rev-vdW-DF2 run on (101) surface of α-cristobalite SiO2 with 4.9 Q³ silanols/nm², band of the antisymmetric Si-O stretch of O bonded to two Si (one mode per cell) at the reacting site before the step O-SiH2I* + H2O → O-SiH2(OH)* + HI (earlier: SiH2I2 binds at O-H and loses I as HI), 1.6 nm² per periodic cell (remark: not checked against measurements) finished: IR band intensity per simulation cell (electric field along the surface normal) = 290 km/mol
r²SCAN+rVV10 run on Si(001)-2×1 surface without adsorbates, band of the wag of SiH2 bonded to C and Si (mixed with the C-Si stretch of SiH2 bonded to C and Si; one mode per cell) at the reacting site after the step Si2H6(g) → Si2H5* + H* (at the two atoms of one dimer (bare Si and bare C)), 2.4 nm² per periodic cell (remark: not checked against measurements; this method's intensities are noisy on Si and Ge, and weak ones by twofold or more; the product may have lower forms) finished: IR band intensity per simulation cell (electric field along the surface normal) = 20 km/mol